Simulation summary

DFT-r2SCAN predicts that B2 ScCu (Pm-3m) has a root mean square Fermi speed of 0.57 ×10⁶ m/s, a coupling weighted logarithmic mean phonon energy of 11 meV, a coupling weighted root mean square phonon energy of 16 meV, a lambda times mean square phonon energy of 120 meV², a phonon energy below which half of lambda lies of 9.2 meV and a highest phonon energy of 30 meV.